Simulation summary

Crystal & Symmetry & Case & Functional & ΔE_sub [eV] \\
\hline
SrB6 & Pm-3m & point defect La_Sr, 1 in 8 & r²SCAN & -1.0 \\